First-principles data

- Al at the (11-22)[1-100] symmetric tilt grain boundary in hcp Ru, one solute atom per 0.95 nm²: r2SCAN (remark: not checked against measurements; the host has moments that may be an artifact) free-surface segregation energy, ΔE_seg^FS, relative to substitutional solute in bulk Ru, for the lowest-energy site on either fracture surface (negative = segregation favored) -1.20 eV